DFT results

HgZnBiCl [P3m1, No. 156] by PET-OMat-S (machine-learned potential) -> formation energy -0.26 eV/atom
GeSi₃C₃Sn [Cm, No. 8] by PET-OMat-S (machine-learned potential) -> formation energy 0.45 eV/atom
ZrWN₂ [R3̄m, No. 166] by LDA (remark: doubtful: it includes the strain energy of another functional's geometry) -> formation energy -1.23 eV/atom
SbGa2AlP4 [P-4m2] by GGA-PBEsol -> formation energy -0.13 eV/atom
PbAsSe, sheet by r²SCAN -> formation energy -0.03 eV/atom
SiC [P6₃/mmc, No. 194] by PET-MAD-S 1.6 (machine-learned potential) (remark: doubtful: it includes the strain energy of another functional's geometry) -> formation energy 0.20 eV/atom; vs experiment: SiC (phase not stated): formation enthalpy = -65.3 kJ/mol (298 K)
La₃Pb₇ [Cmmm, No. 65] by GGA-PBE (remark: doubtful: it includes the strain energy of another functional's geometry) -> formation energy -0.46 eV/atom
AlB₇P₈ [Imm2, No. 44] by PBE+D3(BJ) -> formation energy 0.19 eV/atom
ZrOSe [I4̄m2, No. 119] by BLYP (remark: doubtful: it includes the strain energy of another functional's geometry) -> formation energy -1.85 eV/atom
GeWO₅ [Amm2, No. 38] by GGA-PBE -> formation energy -1.69 eV/atom
ZrHfSiGe [Pm, No. 6] by GGA-PBEsol -> formation energy -0.88 eV/atom
CoPt3Si4 [Pm] by GGA-PBEsol -> formation energy -0.74 eV/atom